Calculated properties

Formula  Space group  Theory  Calculated energy band gap [eV]
orthorhombic yttrium copper sulfide (YCuS$_2$)  Pnma  HSE06  2.64